Within r²SCAN, nitrogen on the boron site (N_{B}) in Hf4BC3 (space group #221) (on 1 of 4 sublattice sites) is found to have a substitutional energy of -3.97 eV. Titanium on the scandium site (Ti_{Sc}) in Sc4MoAl3 (space group #139) (Ti doping level: 12.5%) was studied in PBEsol (remark: doubtful: the average over energy may be far from the value at the Fermi level itself, and can even change the other way), where its density of electronic states g(E) within roughly 0.4 eV on either side of the Fermi level equals 0.542 states/eV per atom. Within WC, a substitutional chromium dopant (Cr_{Au}) in body-centered cubic Au (Cr doping level: 3.12%) is found to have a density of electronic states g(E) within roughly 0.4 eV on either side of the Fermi level of 0.321 states/eV per atom, a spin polarisation near the Fermi level of 10.31 %, a total magnetization of the cell of 3.993 μB and a maximum spin magnetic moment on a single atom of 3.572 μB. Within HSE06, the (311) surface of IrSn2 (space group Fm-3m) (7.7 Å film) is found to have a density of electronic states g(E) within roughly 0.2 eV on either side of the Fermi level of 0.574 states/eV per atom. Within r2SCAN+D3(BJ)-ATM, Br substituting for O (site 2 of 5) in Li4MoO5 (space group P-1) (1 in 20) (remark: doubtful: differences from other cells or methods may come from unequal k-meshes, smearings or other settings) is found to have a maximum spin magnetic moment on a single atom of 0.550 μB. Zn4Ge4SiAs7 (space group #1) (near configuration) was studied in r2SCAN+D3(BJ)-ATM+SOC (remark: doubtful: it includes the strain energy of another functional's geometry), where its binding energy Eb of the defect pair (negative for attraction) equals -0.086 eV. Within PBEsol, a (110) surface slab of TaNbSi (thickness ≈ 9 Å, indexed as {112} in the underlying tetragonal cell, Hf substituted for the outermost Ta) is found to have a density of electronic states g(E) within roughly 0.2 eV on either side of the Fermi level of 0.791 states/eV per atom. The (10-10) surface of CoNi2Ga6 (space group P-3m1) (13.8 Å film) was studied in r²SCAN, where its work function Φ equals 4.45 eV. Within r²SCAN, selenium on the sulfur site (Se_{S}) (site 3 of 5) in MgPb2Sn2S5 (space group #160) (on 1 of 15 sublattice sites) is found to have a substitutional energy of 0.14 eV. the ordered BaPd3Ga0.5Al0.5 (11-20) surface (space group #148) (6.6 Å thick film) was studied in HSE06, where its density of electronic states g(E) within roughly 0.2 eV on either side of the Fermi level equals 0.282 states/eV per atom. Within r2SCAN-L, cadmium on the aluminum site (Cd_{Al}) in AuAlS2 (space group #72) (on 1 of 8 sublattice sites) is found to have a computed maximum bandgap in the neighbourhood of the Fermi energy of 1.719 eV and a computed ε(lowest unoccupied) − ε(highest occupied) of 0.000 eV. Within HSE06, the Hf2Ni2Sn (101) surface (space group #136) (9.7 Å thick film) is found to have a computed bandgap energy of 0.00 eV. Within optB86b-vdW, the MnAl (110) surface (space group #221) (14.4 Å thick film) is found to have a net magnetic moment μ of 1.25 μ_B/atom. Within r²SCAN, the neutral zinc self-interstitial (Zn_{i}) in Sr3Pt7Zn2 (space group #12) (48 atoms/cell) is found to have a density of electronic states g(E) within roughly 0.4 eV on either side of the Fermi level of 0.378 states/eV per atom. Within SCAN+rVV10, germanium on the nitrogen site (Ge_{N}) in Al2NP (space group #115) (on 1 of 8 sublattice sites) (remark: doubtful: it includes the strain energy of another functional's geometry) is found to have a substitutional energy of 3.13 eV. ordered YPt2In0.5Ga0.5 (space group #164) was studied in PBEsol, where its density of electronic states g(E) within roughly 0.2 eV on either side of the Fermi level equals 0.508 states/eV per atom.